DFT results

We ran DFT (r2SCAN) on intermetallic PdAl (space group P2_13) and found that its G-modulus is 74 GPa and its Young's modulus (Y) is 193 GPa.
We ran derived from a search for surface states (r²SCAN+rVV10) on Zn8Te7Se (space group F-43m) and found that its fraction of the bulk semilocal band gap retained at the surface is 100 %.
We ran DFT (r2SCAN) on kesterite ZnCu2SiS4 (space group I-4) and found that its mass per unit volume is 4.04 g/cm^3, its E_hull (compound itself excluded from the hull) is -18 meV atom⁻¹ and its cohesive energy is 3.90 eV atom⁻¹. Measurements on ZnCu2SiS4 (β, orthorhombic) find a density of 3.981 g/cm³ (180 K, X-ray density).
We ran DFT (r2SCAN) on the (001) surface of MgTi4N5 (space group I4/m) (remark: on (001), next to N and Ti) and found that its Ea(H2(g) dissociative adsorption, r2SCAN) is 0.687 eV, its H2 dissociation barrier relative to the adsorbed molecule at the r2SCAN level is 0.76 eV, its transition-state energy ETS for dissociative adsorption of H2 (r²SCAN) is 0.69 eV and its r2SCAN dissociative adsorption energy of H2 (adjacent fragments) is 0.50 eV.